First-principles data

Calculations on the reaction [C5H7O2]* + HfCp2Me2 → Me* + [C5H7O2]Hf(C5H5)2Me* (HfCp2Me2 = bis(cyclopentadienyl)dimethylhafnium) at a full inhibitor layer of acetylacetone (enol) (bound by Hacac + OH* → C5H7O2* + H2O; 3.3 per nm²) on amorphous HfO2 with 6.7 OH/nm² (at a gas pressure of 10 Pa, in a 1.19 nm² simulation cell) with transition-state theory on HSE06-D3(BJ)//r2SCAN+rVV10 (remark: not checked against measurements; a higher saddle may lie on the way; a product has no bond to the surface, and might desorb; an unconfirmed saddle; one patch of a glass that a learned potential made; with estimated vibrations) yield a log10 of the rate constant of the reverse reaction in s⁻¹ at 250 °C of 0.2. With transition-state theory on r2SCAN+rVV10, we obtain for the reaction Mo(C6H6)2 → C12H11Mo* + H* (by C-H scission) on bare W(110) (1.13 nm² cell, gas at 10 Pa) (remark: this method missed its lab check on sticking probabilities; crowded by its periodic images) a log10 of the rate constant of the reverse reaction in s⁻¹ at 250 °C of 1.0.